crystal & symmetry & method & remark & formation energy [eV atom⁻¹] \\
\hline
Ba2OsGaO6 & Fm-3m & r2SCAN+D3(BJ) & not the ground state; doubtful: it includes the strain energy of another functional's geometry & -2.30 \\